Formula, Symmetry, Method, Result
CuAl2Se3I, #8, r²SCAN+rVV10, closest Al–Se contact distance 2.38 Å; closest Cu–Se contact distance 2.40 Å; closest Al–I contact distance 2.52 Å
KBa4Sb3O12, #229, r2SCAN meta-GGA, distance to the convex hull 14 meV per atom; atomization energy per atom 4.84 eV atom⁻¹; density 6.33 g cm⁻³; ΔHf (incl. SOC) -2.298 eV atom⁻¹
Li3Pd, #225, r2SCAN meta-GGA, N(EF) 0.25 per eV per atom
Zr6PdAl, I4/mmm, r2SCAN meta-GGA, mean Zr Bader volume 20.6 Å³; mean Pd Bader volume 24.6 Å³; mean Al Bader volume 21.2 Å³
Ba2CaIn3Sn4, #115, r2SCAN meta-GGA, L* 78; CIELAB a* 1; color parameter b* 1; colour coordinate C* (CIELAB) 2
C2H6N10, #2, r²SCAN+rVV10, average net Bader charge per C atom 1.43 e; average net Bader charge per H atom 0.44 e; average net Bader charge per N atom -0.55 e
ScMn2Pt3, #12, r2SCAN meta-GGA, maximum integrated spin magnetization within an atomic sphere 4.17 μ_B
RaSi6N8, #44, r2SCAN meta-GGA, "m*h,a 1.3 mₑ; effective hole mass parallel to b 1.7 mₑ; c-axis hole effective mass 4.7 mₑ"